Simulation summary

Co2AgAl (space group P3m1, No. 156), [1-100] axis strained uniaxially by +1%; DFT (PBEsol); V/N 13 Å^3/atom
LiTaIrAl (space group F-43m), at 12 GPa; DFT (PBEsol); V/N 13 Å^3/atom
Nb4VCrC2N4 (space group Cm, No. 8); hybrid DFT (HSE06); V/N 10 Å^3/atom
HfVN2 (space group Pmmn, No. 59); DFT (r2SCAN) (remark: not the ground state; doubtful); V/N 10 Å^3/atom